Calculated properties

With DFT (r2SCAN), we obtain for diffusion of the interstitial B along the Σ5 (210)[001] symmetric tilt grain boundary in L12 Al3Sc (remark: not checked against measurements) an energy of the defect at the boundary minus that of the same defect in bulk Al3Sc of -0.89 eV.

Calculations on diffusion of the interstitial B along the coincidence interface of Al3Sc(111) with Ta-terminated WC-type TaN(0001) (matched at 1:4 surface cells, rotated by 0°, TaN strained by -1.6% and -1.6%) with DFT (PBEsol) (remark: the same calculation in r2SCAN missed its lab check; an idealized interface) yield an energy of the defect at the boundary minus that of the same defect in bulk Al3Sc of -0.91 eV.

Calculations on diffusion of the interstitial O along the coincidence interface of Al3Sc(111) with Si-terminated 3C-SiC(111) (matched at 4:13 surface cells, rotated by 13.9°, SiC strained by 4.1% and 4.1%) with DFT (PBEsol) (remark: the same calculation in r2SCAN missed its lab check; an idealized interface) yield an energy of the defect at the boundary minus that of the same defect in bulk Al3Sc of -1.33 eV.